Computed values

GaAlIn4As4Sb2 (space group P1, triclinic)
functional: hybrid DFT (HSE06)
volume: 28 Å³ per atom

TiHfSi (space group P-62m, hexagonal)
functional: PET-OMat-S (machine-learned potential)
energy of formation: -0.7 eV per atom

AlNaS2 (space group R3m, rhombohedral)
functional: DFT (r2SCAN)
remark: doubtful
hole mass (harmonic mean over directions): 0.827 m_e

MgCd4O5 (space group I-4)
functional: B3LYP
calculated band gap: 2.0 eV